DFT results

| Formula | Symmetry | Case | Method | Remark | Formation energy E_f [eV] |
|---|---|---|---|---|---|
| Ni4AuZn3 | #51 | neutral Au on the Zn site (Au_Zn) (site 2 of 3), 32-atom host supercell, chemical potentials taken from the elemental phases | vdW-DF-cx | doubtful: it includes the strain energy of another functional's geometry | 0.77 |
| La8GeSe7 | I4/mmm | neutral H interstitial, 32-atom cell, from the pure elements | hybrid DFT (HSE06) | doubtful: it includes the strain energy of another functional's geometry | -0.06 |
| CsCuCdSe2 | #12 | neutral Cs vacancy defect (Vac_Cs), 30-atom host supercell, chemical potentials taken from the elemental phases | MACE-MPA-0 (machine-learned potential) | - | 1.93 |
| LaPt2Al3 | #191 | neutral La vacancy defect (Vac_La), 36-atom host supercell, chemical potentials taken from the elemental phases | DFT-PBEsol | - | 4.57 |
| In3GaAl2N6 | R3 | neutral Al-on-In antisite, 24-atom cell, from the pure elements | PET-OMat-S (machine-learned potential) | - | -3.19 |
| Fe12PtPd3 | #229 | neutral Pd on the Fe site (Pd_Fe), 32-atom host supercell, chemical potentials taken from the elemental phases | SevenNet-0 (machine-learned potential) | - | 0.22 |
| Sr2AuIn6 | #147 | neutral Sr vacancy defect (Vac_Sr), 27-atom host supercell, chemical potentials taken from the elemental phases | PET-OMat-S (machine-learned potential) | - | 2.12 |
| SnSi9 | #82 | neutral Si vacancy defect (Vac_Si) (site 2 of 3), Sn-rich case, periodic cell with 30 atoms | DFT (r2SCAN) | - | 3.30 |
| CaH2F4 | #70 | neutral F vacancy defect (Vac_F), 28-atom host supercell, chemical potentials taken from the elemental phases | SevenNet-l3i5 (machine-learned potential) | - | 6.23 |
| FeSO4 | #62 | neutral O vacancy defect (Vac_O) (1-fold site), 48-atom host supercell, chemical potentials taken from the elemental phases | r2SCAN+rVV10 | doubtful: it includes the strain energy of another functional's geometry | 3.16 |
| MgY2HfO6 | #146 | neutral O vacancy defect (Vac_O) (site 1 of 2), 40-atom host supercell, chemical potentials taken from the elemental phases | DFT-PBEsol | - | 6.76 |
| MgCuSi | #157 | neutral Si vacancy defect (Vac_Si) (next to 6 Cu and 3 Mg), 27-atom host supercell, chemical potentials taken from the elemental phases | PET-OMat-S (machine-learned potential) | - | 0.32 |
| HfCoSi | #62 | neutral Si on the Hf site (Si_Hf), 24-atom host supercell, chemical potentials taken from the elemental phases | r2SCAN-L | doubtful: it includes the strain energy of another functional's geometry | 3.40 |
| Nb2Rh9Zn | #123 | neutral Nb on the Zn site (Nb_Zn), 48-atom host supercell, chemical potentials taken from the elemental phases | DFT (r2SCAN) | - | -1.63 |
| Ga5N4P | #160 | neutral Ga vacancy defect (Vac_Ga) (site 2 of 5), 30-atom host supercell, chemical potentials taken from the elemental phases | r2SCAN+D4+SOC | - | 6.37 |
| Hf4C2SiGe | #187 | neutral Hf vacancy defect (Vac_Hf) (site 2 of 2), 32-atom host supercell, chemical potentials taken from the elemental phases | DFT (r2SCAN) | doubtful | 4.46 |
| MgZn4S3Te2 | #8 | neutral Te vacancy defect (Vac_Te) (next to 3 Mg and 1 Zn), 30-atom host supercell, chemical potentials taken from the elemental phases | hybrid DFT (HSE06) | doubtful: it includes the strain energy of another functional's geometry | 2.02 |
| rutile-type SiO2 | - | neutral O vacancy defect (Vac_O), O-rich case, periodic cell with 24 atoms | DFT (r2SCAN) | doubtful | 6.97 |
| Ti2Rh9Zn | #123 | neutral Ti on the Zn site (Ti_Zn), 48-atom host supercell, chemical potentials taken from the elemental phases | hybrid DFT (HSE06) | doubtful: it includes the strain energy of another functional's geometry | -2.44 |
| Hf2Nb2CN3 | #10 | neutral N on the C site (N_C), 32-atom host supercell, chemical potentials taken from the elemental phases | DFT-PBEsol | - | -1.85 |
| Sr4Fe3IrSi4 | #115 | neutral Si vacancy defect (Vac_Si) (next to 4 Fe), 24-atom host supercell, chemical potentials taken from the elemental phases | DFT (LDA) | doubtful: it includes the strain energy of another functional's geometry | 3.97 |
| RuTlOCl4 | - | neutral Cl vacancy defect (Vac_Cl) in a sheet, 28-atom host supercell, chemical potentials taken from the elemental phases | DFT-PBEsol | - | 1.44 |
| PdAg8 | I4/mmm | neutral Ag vacancy (next to 11 Ag and 1 Pd), 27-atom cell, Pd-rich | SevenNet-l3i5 (machine-learned potential) | - | 0.91 |
| BaMg2PtAu | #107 | neutral interstitial C atom (C_i), 25-atom host supercell, chemical potentials taken from the elemental phases | r2SCAN+D3(BJ)-ATM | - | 1.68 |